First-principles data

Q: What does DFT-r2SCAN give for a (311) slab of AuIn2 [Fm-3m, No. 225] (5.9 Å film)?
A: The mean NN distance is 2.755 Å, the film thickness t from the outermost nuclear positions is 4.761 Å and the minimum atomic pair distance r_min is 2.682 Å.